First-principles data

| crystal | functional | remark | result |
|---|---|---|---|
| Zr/AlSb(110) | r2SCAN with HSE06 band edges | this method failed a lab check: a barrier's change between two contacts on one III–V crystal; this method failed a lab check: a barrier's change between two nitrides or other such compounds on Si or Ge | barrier height ΦBn 0.805 eV; barrier height ΦBp 0.766 eV |
| Ge/Ge0.71875Si0.28125 heterojunction, coherently strained to (001)-oriented Si0.5Ge0.5 | HSE06 + spin-orbit coupling | - | CBM of Ge0.71875Si0.28125 relative to Ge -0.105 eV; VBM of Ge relative to Ge0.71875Si0.28125 0.295 eV; calculated Eg(Ge) 0.681 eV; calculated Eg(Si0.28125Ge0.71875) 0.870 eV |